Simulation summary

We ran B3LYP-D4/C-PCM with no outer waters on aqueous [Cu(OH)4]²⁻ (square planar, doublet) and found that its r(Cu-OH) is 1.973 angstrom.